DFT results

## MgAlC in R-3m
r²SCAN+rVV10 results
Al 3p PDOS at E<sub>F</sub> (states/eV/Al atom): 0.025
C 2p PDOS at E<sub>F</sub> (states/eV/C atom): 0.018